Computed values

Sc3In2GaN6 [C2/m] by PET-OMAD-S (machine-learned potential) => wavenumber of the lowest-lying optical phonon at the Brillouin zone centre (negative if imaginary) 57.41 1/cm
VO2(B) [C2/m] by HSEsol => net magnetization 0.33 μB per atom
trigonal LiSrLaSn3O9 [P3m1] by PBEsol => directional harmonic mean hole mass ⟨1/mh*⟩⁻¹ 1.448 mₑ
B4N3As [P-6m2], on the lattice of B4N3P by PBE0 => calculated smallest valence-to-conduction band gap at the same k-point 1.215 eV
TiW2 [Cmmm], -0.75% biaxial strain in the (001) plane by PBE => cell volume per atom 16.0 Å3/atom
cubic BAs [F-43m] by PET-OMAD-S (machine-learned potential) => enthalpy of formation -0.02 eV per atom
tetragonal Sc2Al3GaN6 [P4mm] by SevenNet-0 (machine-learned potential) (remark: without LO-TO splitting) => highest optical phonon frequency at Γ 807 1/cm
orthorhombic CsCdI2Br [Pmmm], uniaxially strained by +1.2% along [010] by PET-MAD-S 1.6 (machine-learned potential) (remark: without LO-TO splitting) => highest optical phonon frequency at Γ 136 1/cm
trigonal Cu2InAlS4 [P-3m1] by SevenNet-l3i5 (machine-learned potential) => cell volume per atom 21.1 Å3/atom
PbFCl-type BaFI by PBE (remark: doubtful) => directional harmonic mean hole mass ⟨1/mh*⟩⁻¹ 1.003 mₑ
ScIn2AlN4 [P3m1], on the lattice of ScIn2GaN4 by PBEsol => wavenumber of the lowest-lying optical phonon at the Brillouin zone centre (negative if imaginary) 69.54 1/cm
trigonal ordered VS0.5Se1.5 [P-3m1] by PBE+D3(BJ) (remark: without LO-TO splitting) => highest optical phonon frequency at Γ 392 1/cm
tetragonal Ba2TiSnO6 [P4/mmm], -3% equibiaxial strain in (001) by PET-OMAD-S (machine-learned potential) => cell volume per atom 12.8 Å3/atom
HfTi3Si4 [Pm], +0.75% biaxial strain in the (001) plane by PBE => cell volume per atom 15.7 Å3/atom
monoclinic Ga2NP [Cm], uniaxially strained by +1% along [100] by PBEsol => unit-cell parameter a 18.37 Å, b 3.490 Å, c-axis length 5.759 Å, ρ 4.976 g/cm³, nearest-neighbor distance averaged over all atoms 2.061 Å, shortest center-to-vertex distance in the P coordination polyhedron 2.276 Å
trigonal CuZnO2 [P3m1] by MACE-MPA-0 (machine-learned potential) => wavenumber of the lowest-lying optical phonon at the Brillouin zone centre (negative if imaginary) 32.49 1/cm
orthorhombic Ba4Ti2PtO10 [Cmce], uniaxially strained by +2% along [010] by PBE => calculated smallest valence-to-conduction band gap at the same k-point 2.020 eV
Ni4TiSiO8 [F-43m] by HSE06 => calculated band-gap energy 4.20 eV
hexagonal TiGeO4 [P6_3mc] by MACE-MPA-0+D3(BJ) (machine-learned potential) => cell volume per atom 22.9 Å3/atom
monoclinic Ga5P2As2Sb [Cm], -3% equibiaxial strain in (001) by PBEsol+D3(BJ) => calculated band-gap energy 0.46 eV
hexagonal Gd3CuSiS7 [P6_3] by PBE+U => unit-cell parameter a 10.02 Å, c-axis length 5.734 Å [experiment: a = 9.93 Å (hexagonal)]
β-Ge3N4, initialized in the P63 phase by PBE => ε(0) 10.3 [experiment: Ge3N4 (phase not stated): static permittivity = 6.5 (film)]
tetragonal Mn4Al3C2 [P4/mmm] by PBE => largest on-site spin moment 0.660 μB
orthorhombic Eu3Fe2Rh6B6 [Fmmm] by PBE+U => largest on-site spin moment 6.700 μB